* Zn8Co [I4/mmm, tetragonal]: r2SCAN ρλ along the worst axis 17.8 ×10⁻¹⁶ Ω m²
* HfTi3Al3 [P63/m]: r2SCAN ρλ along the worst axis 41.0 ×10⁻¹⁶ Ω m²